According to ωB97X-D3(BJ), the product complex of the gas-phase protolysis Hf(N(CH3)2)3Cp + HCOOH → Hf(N(CH3)2)3(HCOO) + CpH (singlet) has a distance between the Hf and C atoms whose bond is broken in the reaction of 3.22 Å, a Mayer bond order of the Hf–C bond broken in the reaction of 0.20, a distance between the H and O atoms whose bond is broken in the reaction of 2.66 Å, a Mayer bond order of the H–O bond broken in the reaction of 0.00, a Hf–O separation for the bond created by the reaction of 2.26 Å and a Mayer bond order of the Hf–O bond formed in the reaction of 0.95.